First-principles data

According to DFT-PBEsol, a (10-10)-oriented film of Ta2Fe3Co (roughly 12 angstroms thick, using the ordered phase's crystallographic axes, outermost iron atoms replaced by molybdenum) has a magnetic moment of 0.6 μ_B/atom.

According to DFT-r2SCAN, the Pt2Ni5(1 0 0) surface (space group No. 12) (11.9 Å slab) has a magnetic moment of 0.7 μ_B/atom.

At the MS1 level, CoNi5 (space group No. 123) shows a magnetic moment of 0.9 μ_B/atom.

According to DFT-HSE06, the CaPdMnGe2(1 0 0) surface (space group No. 119) (6.2 Å slab) has a magnetic moment of 0.8 μ_B/atom.

At the DFT-HSE06 level, Mg3Sc4Rh (space group No. 123) (remark: doubtful) shows a magnetic moment of 0.0 μ_B/atom.

At the DFT-HSE06 level, a (110)-oriented film of GdCrO4 (gadolinium chromate(V)) (~10 Å thick) shows a magnetic moment of 1.3 μ_B/atom.

At the r2SCAN+rVV10 level, the (11-20) surface of RbFeO6I (space group P312) (7.5 Å film) shows a magnetic moment of 0.4 μ_B/atom.

At the DFT-PBEsol level, Pd4Fe3Pt5Co4Ni4 (space group No. 107) shows a magnetic moment of 1.0 μ_B/atom.